Simulation summary

At the r²SCAN+rVV10 level, H2 adsorbed on a full inhibitor layer of (dimethylamino)trimethylsilane (bound by SiMe3(NMe2) + H* → SiC3H9* + C2H7N; 0.7 per nm²) on methylated amorphous SiO2 (a model of SiOCH), with 2.8 Si-CH3 and 1.4 OH per nm² (1.45 nm² cell) (remark: this method missed its lab check on layers' densities and losses; one patch of a glass that a learned potential made; the slab may have a lower form) shows an adsorption energy for molecular (undissociated) adsorption, negative if favourable of -0.03 eV.